Calculated properties

Q: What does r2SCAN+rVV10 give for KRbTe₂ (Pbam, #55)?
A: The V/N is 37.0 Å^3/atom.